Within HSE06 hybrid DFT, B on C's site next to P on Si's site in 3C-SiC (space group F-43m) (3C polytype, charge +1, spin 1/2, about Cs symmetry, nucleus: C with 4 Si at 1.88 to 1.91 Å, 3.07 Å from the atom with the most spin, mean of 2 alike) (remark: probably depends on the cell's size) is found to have a ¹³C hyperfine A-tensor eigenvalue closest to zero of 7.46 MHz, a principal ¹³C hyperfine coupling constant of intermediate magnitude of 7.55 MHz, a largest-magnitude principal value of the ¹³C hyperfine tensor of 35.3 MHz and a core polarisation term of the ¹³C isotropic HFCC of -10.3 MHz.
A substitutional sodium impurity in diamond (C) (charge -1, spin 1, about C2v symmetry, nucleus: C with 4 C at 1.52 to 1.55 Å, 2.25 Å from the atom with the most spin, mean of 4 alike) was studied in HSE06 hybrid DFT, where its ¹³C hyperfine A-tensor eigenvalue closest to zero equals 18.1 MHz, its principal ¹³C hyperfine coupling constant of intermediate magnitude equals 18.3 MHz, its largest-magnitude principal value of the ¹³C hyperfine tensor equals 25.3 MHz and its core polarisation term of the ¹³C isotropic HFCC equals -1.88 MHz.